SrAg4Si2 [#65]
functional: r2SCAN meta-GGA
interband ε2 (3 eV): 7.3
interband ε2 (5 eV): 6.1

La5Sc4Pt4 [I4/m]
functional: r2SCAN meta-GGA
energy of formation: -0.81 eV per atom

CsCr5Te8 [#12]
functional: r2SCAN+rVV10
volume: 27.5 Å³ per atom

LaSc2Mg [#71]
functional: r2SCAN meta-GGA
elastic constant (C44): 12.3 GPa
elastic constant (C55): 47.7 GPa
elastic constant (C66): 41.1 GPa

SrNi2Ti2O7 [Fmm2]
functional: r2SCAN+U
electrons per atom (filled shells, Ni 3d): 8.2
band centre from the valence band top (filled shells, Ni 3d): -2.48 eV
electrons per atom (filled shells, Ti 3d): 2.0
band centre from the valence band top (filled shells, Ti 3d): -3.43 eV
electrons per atom (filled shells, O 2p): 5.1
band centre from the valence band top (filled shells, O 2p): -2.68 eV

KNaHfCl6 [P-31c]
functional: r2SCAN+rVV10
energy of formation: -2.24 eV per atom

SmOsSi3 [I4mm]
functional: r2SCAN meta-GGA
plasma frequency: 4.32 eV
rms Fermi velocity: 5.90 ×10⁵ m/s
resistivity times mean free path: 16.9 ×10⁻¹⁶ Ω m²
lowest plasma frequency: 3.90 eV
highest plasma frequency: 5.05 eV
resistivity times mean free path along best axis: 12.1 ×10⁻¹⁶ Ω m²

V5Co [Cmmm]
functional: r2SCAN meta-GGA
field gradient Vzz (Co): 3.23 ×10²¹ V/m²
field gradient's asymmetry (Co): 0.75
quadrupole coupling size (Co): 32.8 MHz
highest NQR line (Co): 6.61 MHz

MnVO4 [#12]
functional: HSE06 hybrid DFT
theoretical least direct gap: 3.05 eV

Ni5Pt4Cu [#12]
functional: r2SCAN meta-GGA
states at Fermi level with spin-orbit coupling: 0.93 per eV per atom
cohesive energy with spin-orbit coupling: 4.83 eV/atom

Sr3Au9In2 [Immm]
functional: r2SCAN meta-GGA
shear modulus: 15.3 GPa
Young's modulus: 43.0 GPa
Poisson ratio: 0.41
density: 11.7 g/cm³
hydrostatic bulk modulus: 77.6 GPa
universal anisotropy index: 1.9

C4H4CdCl2N6 [#15]
functional: r2SCAN+rVV10
hole density of states mass: 4.3 m_e
effective density of valence states at 300 K: 2.3e+20 per cm³
distance to the next valence band: 0.00 eV

BiCuTe2 [#62]
functional: r2SCAN+rVV10
energy above hull: 50 meV/atom
cohesive energy: 3.06 eV/atom
density: 7.38 g/cm³
formation energy with spin-orbit coupling: -0.107 eV/atom
measured: BiCuTe2 (phase not stated): formation enthalpy = -0.159 eV/atom (298 K, EMF)

ordered Mg0.75Hg0.25 [#194]
functional: r2SCAN meta-GGA
unscreened plasma energy of free electrons: 4.63 eV
least unscreened plasma energy over polarisations: 4.08 eV
lowest plasmon: 9.83 eV
plasmonic quality −ε1/ε2 at 633 nm: 0.46
sunlight absorbed by an opaque piece: 31 %
daylight through a 10 nm film: 10 %

CuMg5O6 [#12]
functional: r2SCAN shifted to the HSE06 gap
refractive index at 589 nm (at 34° from a): 1.70
refractive index at 589 nm (along b): 1.79
refractive index at 589 nm (at 56° from c): 1.80

Sr3O2(SO4) [#36]
functional: r2SCAN meta-GGA
energy of formation: -2.54 eV per atom